According to r2SCAN, Hf3CoPd2Zn3 (P-62m) has a spectral position of the reflectivity minimum of 580 nm and a minimum reflectance of the dip of 47 %.

At the r2SCAN level, Cs2TlF6 (Fm-3m) shows a spectral position of the reflectivity minimum of 430 nm and a minimum reflectance of the dip of 0.0 %.

At the r2SCAN level, hexagonal As1 Ca1 Ni1 (P6₃/mmc) shows a spectral position of the reflectivity minimum of 560 nm and a minimum reflectance of the dip of 38 %.

At the r2SCAN level, hexagonal Ca5 Ga5 Sn1 (P-6m2) shows a spectral position of the reflectivity minimum of 570 nm and a minimum reflectance of the dip of 54 %.

According to r2SCAN, orthorhombic Pt1 Sr1 (Cmcm) has a spectral position of the reflectivity minimum of 520 nm and a minimum reflectance of the dip of 40 %.

At the r2SCAN level, rhombohedral Ca2 Ni3 Sn1 (R-3m) shows a spectral position of the reflectivity minimum of 440 nm and a minimum reflectance of the dip of 37 %.

According to r2SCAN, orthorhombic Mo1 Nb1 Ta14 (Cmmm) has a spectral position of the reflectivity minimum of 550 nm and a minimum reflectance of the dip of 41 %.

At the r2SCAN level, Mg3Ag2Zn9 (Immm) shows a spectral position of the reflectivity minimum of 470 nm and a minimum reflectance of the dip of 73 %.

At the r2SCAN+rVV10 level, tetragonal Al1 Ba1 Cu1 (P4/nmm) shows a spectral position of the reflectivity minimum of 420 nm and a minimum reflectance of the dip of 45 %.

At the r2SCAN level, orthorhombic Cu1 Ga2 Hf1 (Cmcm) shows a spectral position of the reflectivity minimum of 520 nm and a minimum reflectance of the dip of 47 %.

At the r2SCAN level, rhombohedral Ag1 Sc2 Zn16 (R3m) shows a spectral position of the reflectivity minimum of 600 nm and a minimum reflectance of the dip of 54 %.

At the r2SCAN level, tetragonal Ce1 Co1 H1 P1 (P4/nmm) shows a spectral position of the reflectivity minimum of 700 nm and a minimum reflectance of the dip of 46 %.

At the r2SCAN level, SrPt2B2C (I4/mmm) shows a spectral position of the reflectivity minimum of 430 nm and a minimum reflectance of the dip of 43 %.

At the r2SCAN+rVV10 level, tetragonal Cu2 O4 Sb2 Se2 Sr1 (I4/mmm) shows a spectral position of the reflectivity minimum of 650 nm and a minimum reflectance of the dip of 6 %.

According to r2SCAN, tetragonal Sc3 Zn5 (I4/mmm) has a spectral position of the reflectivity minimum of 500 nm and a minimum reflectance of the dip of 47 %.

At the r2SCAN level, trigonal Ga1 La1 Si1 (P3m1) shows a spectral position of the reflectivity minimum of 480 nm and a minimum reflectance of the dip of 40 %.

According to r2SCAN, hexagonal C1 Si3 Sm5 (P6₃/mcm) has a spectral position of the reflectivity minimum of 700 nm and a minimum reflectance of the dip of 41 %.

At the r2SCAN level, cubic Ag1 Mg1 Pd1 Sc1 (F-43m) shows a spectral position of the reflectivity minimum of 410 nm and a minimum reflectance of the dip of 34 %.

According to r2SCAN+rVV10, monoclinic As5 La6 Sb1 (C2/m) has a spectral position of the reflectivity minimum of 520 nm and a minimum reflectance of the dip of 31 %.

At the r2SCAN level, tetragonal Cr1 Pd1 V1 (P4/nmm) shows a spectral position of the reflectivity minimum of 490 nm and a minimum reflectance of the dip of 53 %.

According to r2SCAN, hexagonal Cu6 La1 Sc2 (P6/mmm) has a spectral position of the reflectivity minimum of 520 nm and a minimum reflectance of the dip of 40 %.

At the r2SCAN level, orthorhombic Al5 Pd4 Y2 (Fmmm) shows a spectral position of the reflectivity minimum of 410 nm and a minimum reflectance of the dip of 39 %.

At the r2SCAN level, monoclinic C1 La4 O2 S1 (P2/m) shows a spectral position of the reflectivity minimum of 420 nm and a minimum reflectance of the dip of 15 %.

At the r2SCAN+rVV10 level, hexagonal Ca1 Sb1 (P-62m) shows a spectral position of the reflectivity minimum of 580 nm and a minimum reflectance of the dip of 36 %.

At the r2SCAN level, orthorhombic Ga1 Si1 Sr1 (Pmmm) shows a spectral position of the reflectivity minimum of 750 nm and a minimum reflectance of the dip of 30 %.

According to r2SCAN, TlSr2CaCu2O7 (P4/mmm) has a spectral position of the reflectivity minimum of 610 nm and a minimum reflectance of the dip of 13 %.

According to r2SCAN, monoclinic Ag1 Mg11 Y1 (C2/m) has a spectral position of the reflectivity minimum of 730 nm and a minimum reflectance of the dip of 73 %.

At the r2SCAN level, cubic Co1 Cu1 In1 Ti1 (F-43m) shows a spectral position of the reflectivity minimum of 470 nm and a minimum reflectance of the dip of 41 %.

At the r2SCAN level, hexagonal Ni1 Pb1 Sc1 (P-62m) shows a spectral position of the reflectivity minimum of 610 nm and a minimum reflectance of the dip of 48 %.

According to r2SCAN, trigonal Ga6 N1 Ta10 (P-31m) has a spectral position of the reflectivity minimum of 740 nm and a minimum reflectance of the dip of 51 %.

At the r2SCAN level, Ti2AuC (R-3m) shows a spectral position of the reflectivity minimum of 620 nm and a minimum reflectance of the dip of 36 %.

At the r2SCAN level, YMgZn3 (Cmcm) shows a spectral position of the reflectivity minimum of 470 nm and a minimum reflectance of the dip of 51 %.